Simulation summary

r²SCAN+rVV10 gives a surface O atom (bonded to 2 Al, and to B of the adsorbate; 0.3 Å below the adsorbate-free surface's top heavy atom) beside intact adsorbed BCl3 on a-Al₂O₃ with F coverage of 7.2 nm⁻² (at a coverage of 0.90/nm²) (remark: one small patch, and a learned potential made the glass; the surface is metastable, as it has a lower form; partly dissociated, with a bond stretched by over 18%; at best metastable, as a reacted form is lower; a bond of the surface opens) an O-Al bond length (min) of 1.84 Å, a distance from O to its farthest bonded Al neighbor of 1.92 Å and a substrate–adsorbate bond distance d(O–B) of 1.41 Å.